Tl2TeCl2Br4 (space group C2/m)
functional: HSE06
electron effective mass: 0.58 m₀

Zr-Pd-Ag compound ZrPd2Ag (space group P4/mmm, #123), (110) surface, 7.3 Å film
functional: vdW-DF-cx
vacuum work function: 4.2 eV

Mn2FeCo (space group I-4m2), (100) surface, 5.2 Å film
functional: PBEsol+DMFT
largest lasting magnetic moment of any d shell in the paramagnetic regime: 3.424 Bohr magnetons
largest instantaneous d-electron local moment: 3.608 Bohr magnetons

TiCu5 (space group F-43m)
functional: HSE06
B0: 136 GPa

Sr2Ni3 (space group Cmce), (110) surface, 6.7 Å film
functional: r2SCAN
mean nearest-neighbour (NN) spacing: 2.533 angstrom
separation of the film's two opposite outermost atomic planes: 6.412 angstrom
min. internuclear distance: 2.291 angstrom

ScAl2B3N6 (space group Cm, #8), tin replacing aluminum (Sn_Al) (site 2 of 2), 1 in 6
functional: AM05
remark: doubtful
net μ_spin per cell: 0.001 Bohr magnetons
maximum site-projected spin moment: 0.000 Bohr magnetons

AcMoGeO6 (space group P312), neutral Ge interstitial, 27-atom cell, from the pure elements
functional: r2SCAN
remark: doubtful: it includes the strain energy of another functional's geometry
E_f: 2.6 eV

Ta-Ru-Al compound Ta3Ru2Al (space group P4/mmm, #123), (110) surface, 6.3 Å film
functional: r2SCAN
mean nearest-neighbour (NN) spacing: 2.647 angstrom
separation of the film's two opposite outermost atomic planes: 4.732 angstrom
min. internuclear distance: 2.564 angstrom

vanadium sulfide (V5S4) (space group I4/m, #87), ruthenium replacing vanadium (Ru_V) (7-fold site), 6.67% Ru
functional: r2SCAN
DOS within ~0.4 eV of EF: 0.595 states/eV per atom

strontium copper germanide (SrCuGe) (space group I4_1md, #109), (100) surface, 8.6 Å film
functional: HSE06
DOS within ~0.2 eV of EF: 0.404 states/eV per atom

MgCr5Te3Se5 (space group Cm)
functional: r2SCAN
remark: doubtful: the cell and its end members may not have kept one structure
mixing energy relative to MgCr5Te8 and MgCr5Se8 in the F-43m structure: 9.382 meV atom⁻¹

Cd2HgSe2Te (space group Imm2)
functional: Stillinger-Weber (force field)
VRH shear modulus G: 22.68 GPa
E_Hill: 58.84 GPa
Poisson's ratio (Hill): 0.297
aggregate compressional wave velocity VP: 3.446 km s⁻¹
shear sound speed (polycrystalline): 1.851 km s⁻¹
elastic Debye temperature θD: 198.6 K

CuSO4 (copper sulfate) (space group P2_1/m, #11), atomically thin sheet, 1 layer
functional: r2SCAN+D4
remark: not the ground state
ionisation energy: 7.7 eV

Hg2Zn4SSe5 (space group Cm, #8)
functional: LDA
remark: doubtful: it includes the strain energy of another functional's geometry
E_f: -0.4 eV/atom

copper cobalt titanium sulfide (Cu2CoTi3S8) (space group R-3m, #166)
functional: HSE06
maximum site-projected spin moment: 0.873 Bohr magnetons

lanthanum rhodium cobalt boride (LaRh2CoB) (space group P2/m, #10), zinc replacing cobalt (Zn_Co), 1 in 6
functional: r2SCAN
DOS within ~0.4 eV of EF: 0.351 states/eV per atom
near-EF spin polarization: -33.61 %
net μ_spin per cell: 2.431 Bohr magnetons
maximum site-projected spin moment: 1.331 Bohr magnetons

cesium actinium telluride (CsAcTe2) (space group R-3m, #166)
functional: PET-OMat-S (machine-learned potential)
average volume per atom: 47 A^3/atom

ScInS3, neutral S vacancy (next to 1 In and 2 Sc) in a sheet, 20-atom cell
functional: HSE06
remark: doubtful
conduction band minimum below the vacuum level: 4.1 eV

yttrium nickel selenide (Y7Ni2Se2) (space group Imm2, #44)
functional: HSE06
E_f: -0.9 eV/atom

WPd5Cu4 (space group P4/mmm), (110) surface, 5.9 Å film
functional: PBEsol
remark: doubtful
DOS within ~0.2 eV of EF: 0.720 states/eV per atom

Sc-Pt-Cu compound ScPtCu (space group I4mm, #107), (100) surface, 8.4 Å film
functional: WC
DOS within ~0.2 eV of EF: 0.473 states/eV per atom

calcium aluminum telluride (CaAl2Te4), thin (100)-oriented layer, about 12 Å thick (on the ordered crystal's own axes), with Se for the outermost Te
functional: MS-B86bl
conduction band minimum below the vacuum level: 3.5 eV

In-Sn compound InSn3 (space group I4/mmm, #139), silver replacing indium (Ag_In), 1 in 9
functional: MS-PBEl
DOS within ~0.4 eV of EF: 0.503 states/eV per atom

SiCN2 (space group Pmn21)
functional: LDA
remark: doubtful: it includes the strain energy of another functional's geometry
mixing energy relative to CN and SiN in the Pnnm structure: 245.3 meV atom⁻¹

cadmium mercury zinc telluride (CdHg3ZnTe5) (space group R3m, #160), (11-20) surface, 6.8 Å film
functional: BEEF-vdW
remark: doubtful: it includes the strain energy of another functional's geometry
specific surface energy: 0.2 J m⁻²

MgZnIn, (11-20) film, about 9 Å thick, with Sn for the outermost In
functional: r2SCAN
DOS within ~0.2 eV of EF: 0.480 states/eV per atom

palladium nickel telluride (Pd2NiTe2) (space group Ibam, #72), (010) surface, 22.5 Å film
functional: HISS
theoretical VBM–CBM gap: 0.0 eV

La-Y-Al compound LaYAl2 (space group P4/mmm, #123)
functional: LDA
DOS within ~0.4 eV of EF: 0.512 states/eV per atom

Cu-Pd-Au compound CuPdAu7 (space group P312, #149)
functional: LDA
DOS within ~0.4 eV of EF: 0.326 states/eV per atom

NbW3S5Se3 (space group P3m1, #156), neutral niobium on the tungsten site (Nb_W) (site 3 of 3), 36-atom cell
functional: GFN1-xTB (tight binding)
DOS within ~0.4 eV of EF: 0.445 states/eV per atom

MgTiAu4 (space group Cmmm)
functional: PBEsol
remark: without LO-TO splitting
highest Γ-point phonon frequency: 267 1/cm

ZnMoO4 (space group P2/c), Mn substituting for Zn, 1 in 4
functional: r2SCAN+rVV10
net μ_spin per cell: 5 Bohr magnetons
maximum site-projected spin moment: 4.108 Bohr magnetons